Computed values

Crystal & Space group & System & Functional & Remark & Result \\
\hline
Ga$_{4}$N$_{3}$As & Pmn2$_{1}$, no. 31 & neutral point defect V$_{Ga}$ (site 2 of 4), 32 atoms/cell & SG4 & - & mean density of states in a window of roughly ±0.4 eV centred on E$_{F}$ 0.241 states/eV per atom \\
Hf$_{3}$Zr$_{4}$N$_{7}$ & R3, no. 146 & point defect S$_{N}$ (site 2 of 3), 1 out of 14 & r2SCAN+rVV10 & doubtful & energy of substitution 2.4 eV \\
In$_{2}$Ga$_{4}$As$_{3}$Sb$_{3}$ & P31m, no. 157 & (10$\bar{1}$0) facet, thickness t = 6.4 Å & HSE06 hybrid DFT & - & electron affinity 4.2 eV \\
La$_{3}$PdGe$_{3}$ & Imm2, no. 44 & (100) facet, thickness t = 10.6 Å & r2SCAN+D3(BJ)-ATM & doubtful: it includes the strain energy of another functional's geometry & E$_{surf}$ 1.1 J/m^2 \\
ordered NbW$_{0.5}$Mo$_{1.5}$ & Cmmm, no. 65 & - & HISS & - & theoretical band gap 0.0 eV \\
zinc blende aluminum nitride & - & point defect Ru$_{Al}$, 12.5% Ru substitution & DFT (PBEsol) & - & lattice parameter a 4.417 Å; mean dopant-site bond length (CN = 4) 2.000 Å; relative variation of the volume per atom 2.715 % \\
Au$_{5}$Ag$_{4}$Ge & P4/mmm, no. 123 & (101) facet, thickness t = 8.6 Å & PBEsol+D3(BJ) & - & work function φ 4.6 eV \\
HfPd$_{6}$Ag & P4/mmm, no. 123 & point defect Au$_{Pd}$ (next to 4 Ag and 8 Pd), 1 out of 24 & HSE06 hybrid DFT & - & energy of substitution -0.3 eV \\
Au$_{2}$Al & Cmc2$_{1}$, no. 36 & (010) facet, thickness t = 17.7 Å & DFT (PBEsol) & - & E$_{surf}$ 1.3 J/m^2 \\
TaCu$_{3}$ & P4/mmm, no. 123 & point defect Ni$_{Cu}$ (13-fold site), 1 out of 24 & HSE06 hybrid DFT & - & mean density of states in a window of roughly ±0.4 eV centred on E$_{F}$ 0.477 states/eV per atom \\
Nb2VAu2 & I4/mmm & Mo substituting for V, 1 in 5 & DFT (PBEsol) & - & mean density of states in a window of roughly ±0.4 eV centred on E$_{F}$ 0.689 states/eV per atom \\
Ca2Fe2Ge2N & C2/m & (010) surface, 3.9 Å film & HSE06 hybrid DFT & doubtful: it includes the strain energy of another functional's geometry & E$_{surf}$ 1.3 J/m^2 \\